First-principles data

Zn2SeTe (space group P3m1) by MACE-MPA-0 (machine-learned potential) -> elastic constant C$_{44}$ 18.31 GPa
NiHfGe (space group No. 216) by DFT-PBE -> elastic constant C$_{44}$ 85.21 GPa